Calculated properties

With DFT-PBE, we obtain for Ag₃VSe₄ in #215 a density ρ of 4.79 g/cm³, an energy relative to competing phases of -24 meV per atom and an energy of cohesion of 3.28 eV per atom.
With DFT-PBE, we obtain for NaAuBr₂ in #166 a density ρ of 4.39 g/cm³, an energy relative to competing phases of 27 meV per atom and an energy of cohesion of 2.55 eV per atom.
Calculations on NiCuAl₃ in #156 with DFT-r2SCAN yield a density ρ of 4.82 g/cm³, an energy relative to competing phases of -10 meV per atom, an energy of cohesion of 4.32 eV per atom and a total density of states (TDOS) at E_F of 0.19 per eV per atom.
Calculations on LiTi2Se3 in R-3m with DFT-r2SCAN yield a density ρ of 4.96 g/cm³, an energy relative to competing phases of 58 meV per atom, an energy of cohesion of 4.40 eV per atom and a total density of states (TDOS) at E_F of 0.60 per eV per atom.
With DFT-PBE, we obtain for K₂LiAlF₆ in #186 a density ρ of 2.84 g/cm³, an energy relative to competing phases of 6 meV per atom and an energy of cohesion of 4.57 eV per atom. When K2LiAlF6 (high-temperature form, P3m1) is measured, the density is 2.996 g/cm³ (single crystal, directly measured density).
With DFT-r2SCAN, we obtain for MnGeAs2 in I-42d a density ρ of 4.91 g/cm³ and an energy of cohesion of 3.40 eV per atom.
Calculations on La3InC in Pm-3m with DFT-r2SCAN yield a density ρ of 6.23 g/cm³, an energy of cohesion of 4.82 eV per atom and a total density of states (TDOS) at E_F of 0.55 per eV per atom.
Calculations on TaF3 in P-1 with r²SCAN+rVV10 yield a density ρ of 6.65 g/cm³, an energy relative to competing phases of 314 meV per atom and an energy of cohesion of 5.59 eV per atom.
With DFT-r2SCAN, we obtain for NdOs4Sb12 in Im-3 a density ρ of 9.58 g/cm³, an energy relative to competing phases of -4 meV per atom and a total density of states (TDOS) at E_F of 0.59 per eV per atom.
Calculations on Ta₇Os₂B₄ in #71 with DFT-PBE yield a density ρ of 16.11 g/cm³, an energy relative to competing phases of 48 meV per atom, an energy of cohesion of 8.18 eV per atom and a total density of states (TDOS) at E_F of 0.54 per eV per atom.
Calculations on ZrNiP in #194 with DFT-r2SCAN yield a density ρ of 6.80 g/cm³, an energy relative to competing phases of -46 meV per atom, an energy of cohesion of 5.83 eV per atom and a total density of states (TDOS) at E_F of 0.56 per eV per atom.
Calculations on caesium auride (CsAu) in #194 with r²SCAN+rVV10 yield a density ρ of 7.07 g/cm³, an energy of cohesion of 2.61 eV per atom and a total density of states (TDOS) at E_F of 0.313 per eV per atom. Measurements on CsAu (CsCl type, Pm-3m) find a density of 7.065 g/cm³.
Calculations on Ac4C2Cl5 in C2/m with DFT-r2SCAN yield a density ρ of 6.14 g/cm³, an energy relative to competing phases of 15 meV per atom, an energy of cohesion of 5.13 eV per atom and a total density of states (TDOS) at E_F of 0.16 per eV per atom.
With DFT-r2SCAN, we obtain for YPd₂Ge₂ in #139 a density ρ of 8.16 g/cm³, an energy relative to competing phases of -24 meV per atom, an energy of cohesion of 4.85 eV per atom and a total density of states (TDOS) at E_F of 0.47 per eV per atom.
With DFT-r2SCAN, we obtain for CsY₂F₇ in #65 a density ρ of 4.16 g/cm³, an energy relative to competing phases of 10 meV per atom and an energy of cohesion of 5.70 eV per atom.
With DFT-r2SCAN, we obtain for NaWN₂ in #122 (spin-paired calculation) a density ρ of 6.37 g/cm³, an energy of cohesion of 5.15 eV per atom and a total density of states (TDOS) at E_F of 0.33 per eV per atom.
Calculations on LiOsMoO₆ in #146 with DFT-r2SCAN yield a density ρ of 6.47 g/cm³, an energy relative to competing phases of 61 meV per atom, an energy of cohesion of 5.32 eV per atom and a total density of states (TDOS) at E_F of 0.19 per eV per atom.
Calculations on MgMnNi₂Sb₂ in #122 with DFT-r2SCAN yield a density ρ of 6.88 g/cm³, an energy relative to competing phases of 13 meV per atom, an energy of cohesion of 3.62 eV per atom and a total density of states (TDOS) at E_F of 0.43 per eV per atom.
With DFT-r2SCAN, we obtain for Sr(N3)2 in I4/mmm a density ρ of 2.58 g/cm³ and an energy of cohesion of 4.55 eV per atom. As measured, Sr(N3)2 (Fddd) has a density of 2.73 g/cm³.
Calculations on Tl₂Hg₃S₄ in #5 with optB88-vdW yield a density ρ of 7.75 g/cm³.
With r²SCAN+rVV10, we obtain for Cu₁₃Ti₅Te₁₁Se₅ in #1 a density ρ of 5.97 g/cm³, an energy relative to competing phases of 47 meV per atom and an energy of cohesion of 3.99 eV per atom.
Calculations on Ca₅In₂Te₃Cl₁₀ in #166 with r²SCAN+rVV10 yield a density ρ of 3.39 g/cm³, an energy relative to competing phases of 40 meV per atom, an energy of cohesion of 4.02 eV per atom and a total density of states (TDOS) at E_F of 0.09 per eV per atom.
Calculations on CaNbVO₆ in #8 with DFT-r2SCAN yield a density ρ of 3.98 g/cm³, an energy relative to competing phases of 29 meV per atom and an energy of cohesion of 6.31 eV per atom.
With rev-vdW-DF2, we obtain for KPt₂Se₃ in #166 a density ρ of 7.29 g/cm³ and an energy relative to competing phases of -28 meV per atom.
With DFT-r2SCAN, we obtain for TiCuAs in Pnma a density ρ of 7.15 g/cm³, an energy of cohesion of 4.38 eV per atom and a total density of states (TDOS) at E_F of 0.251 per eV per atom.
Calculations on FeSnF₅ in #4 with DFT-PBE yield a density ρ of 3.62 g/cm³, an energy relative to competing phases of 1 meV per atom and an energy of cohesion of 4.21 eV per atom.
With DFT-r2SCAN, we obtain for Rb5AgO2(CO3) in Pmm2 a density ρ of 3.54 g/cm³, an energy relative to competing phases of 39 meV per atom and an energy of cohesion of 3.78 eV per atom.
Calculations on Ba2HgCdO4 in P4/mmm with DFT-r2SCAN yield a density ρ of 6.53 g/cm³, an energy relative to competing phases of 108 meV per atom and an energy of cohesion of 3.93 eV per atom.
Calculations on YFe₂GaC in #63 with DFT-r2SCAN yield a density ρ of 6.55 g/cm³, an energy relative to competing phases of 54 meV per atom, an energy of cohesion of 5.08 eV per atom and a total density of states (TDOS) at E_F of 0.42 per eV per atom.
Calculations on Mn₄FeBe₇ in #164 with DFT-r2SCAN yield a density ρ of 4.77 g/cm³, an energy relative to competing phases of 68 meV per atom, an energy of cohesion of 3.82 eV per atom and a total density of states (TDOS) at E_F of 0.13 per eV per atom.
With DFT-r2SCAN, we obtain for GdAlF₆ in #148 a density ρ of 4.19 g/cm³, an energy relative to competing phases of 61 meV per atom and an energy of cohesion of 5.69 eV per atom.
With DFT-r2SCAN, we obtain for sodium niobium oxide (NaNbO₃) in #227 a density ρ of 3.86 g/cm³, an energy relative to competing phases of 118 meV per atom and an energy of cohesion of 5.83 eV per atom. As measured, NaNbO3 (natroniobite) has a density of 4.4 g/cm³ (natural mineral, specific gravity).